Calculated properties

formula & symmetry & case & method & remark & result \\
\hline
trigonal Ca$_2$BaSb$_2$ & #164 & - & r2SCAN+rVV10 & - & rms displacement along one axis at 298 K (Ba) 0.115 Å; rms displacement along one axis at 298 K (Ca) 0.116 Å; rms displacement along one axis at 298 K (Sb) 0.109 Å \\
orthorhombic gallium niobate (GaNbO$_4$) & #30 & - & r2SCAN meta-GGA & signs depend on the cell's orientation & piezoelectric stress coefficient (e15) -1.48 C/m²; piezoelectric stress coefficient (e24) 1.59 C/m²; piezoelectric stress coefficient (e31) 0.21 C/m²; piezoelectric stress coefficient (e32) 0.37 C/m²; piezoelectric stress coefficient (e33) -0.21 C/m² \\
CdRh2O4 & Fd-3m & at 300 K & r2SCAN meta-GGA & - & median free path (heat carriers) 120 nm; median speed (heat carriers) 2.8 km/s; median lifetime (heat carriers) 39 ps \\
orthorhombic sodium tetrachlorogallate (NaGaCl$_4$) & #19 & - & r2SCAN+rVV10 & - & rms displacement along one axis at 298 K (Na) 0.209 Å; rms displacement along one axis at 298 K (Ga) 0.145 Å; rms displacement along one axis at 298 K (Cl) 0.170 Å \\
CsCl-type PtSc & - & - & r2SCAN meta-GGA & - & rms displacement along one axis at 298 K (Sc) 0.092 Å; rms displacement along one axis at 298 K (Pt) 0.148 Å \\
monoclinic MoSrSiO$_5$ & #15 & - & r2SCAN+U & - & mean on site force constant (Sr) 122 N/m; mean on site force constant (Mo) 451 N/m; mean on site force constant (Si) 674 N/m; mean on site force constant (O) 255 N/m \\
ordered inverse spinel magnesium gallate & #91 & - & r2SCAN meta-GGA & - & strongest infrared line 442 cm-1; strongest infrared line's intensity 802 km/mol; total infrared intensity 4496 km/mol; highest polar longitudinal frequency 748 cm-1 \\
triclinic CrAl$_2$S$_4$ & #2 & at 300 K & r2SCAN meta-GGA & - & lattice thermal conductivity 3.0 W/(m K); isotopically pure lattice thermal conductivity 3.0 W/(m K); lattice thermal conductivity in 100 nm grains 2.5 W/(m K); lattice thermal diffusivity 1.4 mm²/s; isochoric heat capacity 2.04 MJ/(m³ K); heat capacity weighted anharmonic linewidth percent of frequency 5.5 \\
tetragonal AlAgGeS$_4$ & #82 & holes & HSE06+SOC & - & Seebeck coefficient at 900 K (doping 1e+18 per cm³) 798 μV/K; Seebeck coefficient at 900 K (doping 1e+19 per cm³) 599 μV/K; Seebeck coefficient at 900 K (doping 1e+20 per cm³) 401 μV/K; Seebeck coefficient at 900 K (doping 1e+21 per cm³) 204 μV/K \\
Sc3Ir2PdSn3 & P-62m & - & PBEsol+SOC & - & resistivity rise at 300 K 0.36 % per K; resistivity at 77 K 9.2 μΩ cm; resistivity of 8nm wire along best of three axes at 300 K 37 μΩ cm; current weighted mean free path at 300 K 12 nm; Drude lifetime at 300 K 21 fs; electronic thermal conductivity by Wiedemann Franz at 300 K 14 W/(m K) \\
monoclinic Ag$_2$Y$_2$Te$_3$Se & #8 & electron transport & HSE06+SOC & - & highest power factor over relaxation time (with a coefficient of at least 100 microvolt per K, 600 K) 17 ×10¹⁰ W/(m K² s) \\
orthorhombic V$_{10}$SrO$_{15}$ & #64 & - & r2SCAN+U & - & mean phonon frequency (Sr) 62 cm-1; mean phonon frequency (V) 290 cm-1; mean phonon frequency (O) 451 cm-1 \\
hexagonal CuCa$_4$P$_3$ & #194 & - & r2SCAN meta-GGA & - & strongest infrared line 321 cm-1; strongest infrared line's intensity 1458 km/mol; total infrared intensity 3896 km/mol; highest polar longitudinal frequency 363 cm-1 \\
trigonal SnAlSbO$_6$ & #163 & - & r2SCAN meta-GGA & - & rms displacement at 298 K (O, c) 0.068 Å; rms displacement at 298 K (O, perpendicular to c) 0.063 Å \\
CuInTiS4 & Imma & electrons & HSE06+SOC & - & Seebeck coefficient at 600 K (doping 1e+18 per cm³) -483 μV/K; Seebeck coefficient at 600 K (doping 1e+19 per cm³) -325 μV/K; Seebeck coefficient at 600 K (doping 1e+20 per cm³) -164 μV/K; Seebeck coefficient at 600 K (doping 1e+21 per cm³) -58 μV/K \\
monoclinic V$_2$TiSr$_3$O$_9$ & #5 & - & r2SCAN+U & without LO-TO splitting & top optical phonon 819 cm⁻¹ \\